First-principles data

r2SCAN gives nickel interstitial at the 90-degree Si-core basal-plane Shockley partial in SiC [P6₃mc] (4H polytype, Burgers vector 1/3⟨1-100⟩, line along ⟨11-20⟩, glide plane (0001), core structure: glide set, with the double-period reconstruction, one defect per 12.3 Å of line) (remark: this method missed its lab check in Si) an E_b to the dislocation (q = 0, E_b > 0 attractive) of 1.47 eV and an E_b to the dislocation (q = +1, E_b > 0 attractive) of 2.18 eV.

dielectric-dependent r2SCAN hybrid on r2SCAN geometries gives the Ga vacancy at the Ga core of the 90° Shockley partial in GaAs [F-43m] (Burgers vector 1/6⟨112⟩, line along ⟨110⟩, glide plane (111), core structure: glide set, with the double-period reconstruction, one defect per 16.0 Å of line) (remark: the same calculation in r2SCAN missed its lab check in Si; includes the potential of a charged line, which depends on the cell) a binding energy to the dislocation (positive = attractive) for a mid-gap Fermi level, charge state +1 at the core and -2 in the bulk of 1.90 eV.